formula & system & functional & remark & result \\
\hline
HF-induced B–O bond rupture in aqueous solution for the borosilicate glass model B(OH)$_{2}$-OSi(OH)$_{3}$ & 1 M etchant, 2 more waters treated explicitly, associative channel & PBE0-D3(BJ)/SMD//B3LYP-D4 & this method missed its lab check; the change with temperature is unreliable & log10(k$_{Eyring}$/s⁻¹) per bond at 80 °C with 1 mol/L etchant 2.7 \\
water-induced splitting of the Si–N linkage of Si(OH)$_{3}$-NHSiH$_{3}$ (a molecular model of silicon nitride) in aqueous media & neat H₂O, associative path, 2 added explicit H₂O & LC-ωPBE-D3(BJ)/SMD//B3LYP-D4 & this method missed its lab check; the change with temperature is unreliable; ωB97M-V's Si-N barriers are far below those from measured etch rates & log10 of the pseudo-first-order Eyring rate constant per bond in s⁻¹ at 80 °C in pure water -1.8; log10 of the pseudo-first-order Eyring rate constant per bond in s⁻¹ at 160 °C in pure water -0.9 \\
aqueous cleavage of the Hf-O bond of HfF$_{3}$-OSi(OH)$_{3}$ (a cluster model of a silicate of Hf) by acid hydrolysis with H$_{3}$O⁺ & hydrolysis in 1 M etchant with 3 extra explicit solvent waters & LC-ωPBE-D3(BJ)/SMD//B3LYP-D4 & this method missed its lab check; the change with temperature is unreliable; B3LYP-D4 and ωB97M-V disagree, so the saddle may be misplaced; the metal has fewer neighbors than in many solids, so may react far more easily than its film; the metal may hold too few waters; ωB97M-V's barriers on metals are below measured ones; forms with a further bridge, which can be much lower, were left out & log10(k$_{Eyring}$/s⁻¹) per bond at 80 °C with 1 mol/L etchant 9.9; log10(k$_{Eyring}$/s⁻¹) per bond at 160 °C with 1 mol/L etchant 10.5 \\
hydrolytic cleavage of the titanium–oxygen bond of the TiO$_{2}$ model compound Ti(OH)$_{3}$-OTi(OH)$_{3}$ facilitated by aqueous NH$_{3}$ & hydrolysis in 1 M etchant with 3 extra explicit solvent waters & LC-ωPBE-D3(BJ)/SMD//B3LYP-D4 & this method missed its lab check; B3LYP-D4 and ωB97M-V disagree, so the saddle may be misplaced; the metal has fewer neighbors than in many solids, so may react far more easily than its film; the metal may hold too few waters; ωB97M-V's barriers on metals are below measured ones; forms with a further bridge, which can be much lower, were left out & log10(k$_{Eyring}$/s⁻¹) per bond at 25 °C with 1 mol/L etchant 6.1 \\
Si-H bond cleavage in Si(SiH$_{3}$)$_{3}$-H (Si cluster model) by aqueous F⁻ & 1 M etchant, 6 more waters treated explicitly, associative channel & ωB97M-V/C-PCM//B3LYP-D4 & this method missed its lab check; the change with temperature is unreliable & log10(k$_{Eyring}$/s⁻¹) per bond at 80 °C with 1 mol/L etchant -6.0 \\
the aqueous cleavage of the Si-N bond of Si(NHSiH3)(NH2)2-NHSiH3 (a cluster model of silicon nitride) by OH⁻ with N(CH3)4⁺ & 3 further explicit waters, etchant at 1 mol/L, its parts already together, associative path & LC-ωPBE-D3(BJ)/SMD//B3LYP-D4 & this method missed its lab check; the change with temperature is unreliable; ωB97M-V's Si-N barriers are far below those from measured etch rates & common logarithm of the transition-state theory (TST) rate per bond per second with 1 molar pre-associated etchant at 80 °C 3.3 \\
aqueous cleavage of the Si-Si bond of SiF3-SiH2BH3⁻ (a cluster model of boron-doped silicon) by F⁻ & 1 M etchant, 3 more waters treated explicitly, associative channel & r2SCAN-D4/SMD//B3LYP-D4 & this method missed its lab check; the change with temperature is unreliable; continuum solvation is poor at so high a charge; a lower path may exist & log10(k$_{Eyring}$/s⁻¹) per bond at 80 °C with 1 mol/L etchant -4.9 \\
silicon-germanium bond oxidation by an aqueous etchant of H$_{2}$O$_{2}$ plus HCl in the SiH(OH)$_{2}$-GeH$_{3}$ cluster used to model SiGe & 1 mol dm⁻³ preassociated etchant, 3 further water molecules treated explicitly, oxidation in more than one elementary step & r2SCAN-D4/SMD//B3LYP-D4 & this method missed its lab check; the change with temperature is unreliable; ωB97M-V's barriers for Ge and SiGe are far above those from measured etch rates & common logarithm of the transition-state theory (TST) rate per bond per second with 1 molar pre-associated etchant at 80 °C 4.6 \\